First-principles data

AgCrIO6 (P-31c) by r2SCAN => magnetisation 0.21 T, spin polarisation at Fermi level 100 %
YMg2Au3 (P-3m1) by r2SCAN => reflectance (450 nm) 58 %, reflectance (550 nm) 65 %, reflectance (633 nm) 77 %, reflectance (650 nm) 78 %
In7Bi (I4/mmm) by r2SCAN => permittivity at 633 nm (ε1) -39, permittivity at 633 nm (ε2) 20
CsBa(BH4)3 (P21212) by r2SCAN => mean Bader charge (Cs) 0.89 e, mean Bader charge (Ba) 1.60 e, mean Bader charge (B) 1.79 e, mean Bader charge (H) -0.65 e